compound & symmetry & method & remark & DOS within ~0.2 eV of E$_{F}$ [states/eV per atom] \\
\hline
Sn1 Ti3 & Pm$\bar{3}$n & SCAN+rVV10 & doubtful: the average over energy may be far from the value at the Fermi level itself, and can even change the other way & 1.581 \\
C3 Nb3 Ta1 & R3m & r2SCAN+SOC & - & 0.279 \\